Simulation summary

formula	case	functional	zero-point correction to the activation barrier (from the adsorbed state) [eV]	zero-point correction to the transition-state energy (relative to the separated reactants) [eV]	zero-point correction to the adsorption energy before reaction [eV]	zero-point correction to the reaction energy (from the separated reactants to the product) [eV]
Si(100)-(2×1):H with one H per dimer atom	etch step (*Si)2(*SiH)SiCl + H2O(g) → (*Si)2SiCl(OH) + *SiH2 (H2O breaking the Si-Si dimer bond), 1.18 nm² cell	r²SCAN+rVV10	-0.06	0.00	0.06	0.02